DFT results

Calculations on Hg3Zn2(PO4)2 (P21/c) with r²SCAN+rVV10 with independent particles and HSE06's gap, where absorption reaches 1 per μm (remark: by direct transitions alone, 0.30 eV above the indirect gap) yield a photon energy at α = 1 × 10⁴ cm⁻¹ of 3.51 eV.
Calculations on Rb3LuF6 (I4/mmm) with r²SCAN+rVV10 yield an E_f of -3.47 eV/atom.
With an independent-particle absorption spectrum (r²SCAN+rVV10, shifted to HSE06's gap), we obtain for CaAuCl3 (P2/m) (gap: HSE06, wavelength: 589, thickness: 500) a calculated absorption onset relative to the band gap of 0.58 eV, a refractive index at 589 nm of 1.81 and a birefringence at 589 nm of 0.186.
With r²SCAN, we obtain for Pt3CdIn5 (P3m1) a ρ of 10.74 g cm⁻³, an E_hull (compound itself excluded from the hull) of 5 meV/atom, an atomization energy per atom of 3.91 eV/atom and an electronic DOS g(E_F) of 0.38 per eV per atom.
Calculations on Ba2SmTaO6 (C2/m) with HSE (remark: 4f levels left out) yield a calculated smallest direct band-gap energy E_g,dir of 5.14 eV.
Measurements on CaH4P2O8 (P-1) find a formation enthalpy of -744.4 kcal/mol (298 K, precipitated). With PBE0, we obtain for CaH4P2O8 (P-1) an E_f of -2.03 eV/atom.
Calculations on LiNb2O5 (Cmcm) with r²SCAN yield an intermediate-to-maximum principal plasma frequency ratio of 0.23, a ⟨ε_2^inter⟩ (λ = 800–2500 nm) of 9.3, a spectrally averaged (700–1350 nm) volume-normalised absorption of a small nanosphere in water of 25.0 μm² per μm³ and a spectrally averaged (400–700 nm) volume-normalised absorption of a small nanosphere in water of 4.6 μm² per μm³.
Calculations on Sr3Ag2Te2 (R-3m) with r²SCAN yield a magnetization M of 0.00 Bohr magnetons per atom.